Simulation summary

formula  space group  functional  result
Sr2RhIr3Si4  P-4m2  r²SCAN  states at the Fermi level per eV per atom of its element (Sr 4d) 0.36; states at the Fermi level per eV per atom of its element (Rh 4d) 0.24; states at the Fermi level per eV per atom of its element (Ir 5d) 0.42; states at the Fermi level per eV per atom of its element (Si 3p) 0.34
VRh2Pt  Amm2  r²SCAN  states at the Fermi level per eV per atom of its element (V 3d) 0.67; states at the Fermi level per eV per atom of its element (Rh 4d) 0.82; states at the Fermi level per eV per atom of its element (Pt 5d) 0.56
IrPd3  I4/mmm  r²SCAN  states at the Fermi level per eV per atom of its element (Ir 5d) 2.57; states at the Fermi level per eV per atom of its element (Pd 4d) 1.02
FeNi2GaN  P4/mmm  r²SCAN  states at the Fermi level per eV per atom of its element (Fe 3d) 0.31; states at the Fermi level per eV per atom of its element (Ni 3d) 0.22; states at the Fermi level per eV per atom of its element (Ga 4s) 0.042; states at the Fermi level per eV per atom of its element (Ga 4p) 0.064; states at the Fermi level per eV per atom of its element (N 2p) 0.094
CuMg14FeO16  P4/mmm  r2SCAN+U  states at the Fermi level per eV per atom of its element (Cu 3d) 0.96; states at the Fermi level per eV per atom of its element (Fe 3d) 1.18; states at the Fermi level per eV per atom of its element (O 2p) 0.032
Co2Pt  Cm  r²SCAN  states at the Fermi level per eV per atom of its element (Co 3d) 0.87; states at the Fermi level per eV per atom of its element (Pt 5d) 0.34
Co2Sb3Te  Pm  r²SCAN  states at the Fermi level per eV per atom of its element (Co 3d) 0.27; states at the Fermi level per eV per atom of its element (Sb 5s) 0.013; states at the Fermi level per eV per atom of its element (Sb 5p) 0.19; states at the Fermi level per eV per atom of its element (Te 5s) 0.008; states at the Fermi level per eV per atom of its element (Te 5p) 0.21
LaPt3Ge  I4mm  r²SCAN  states at the Fermi level per eV per atom of its element (La 5d) 0.62; states at the Fermi level per eV per atom of its element (La 4f) 0.098; states at the Fermi level per eV per atom of its element (Pt 5d) 0.28; states at the Fermi level per eV per atom of its element (Ge 4s) 0.082; states at the Fermi level per eV per atom of its element (Ge 4p) 0.40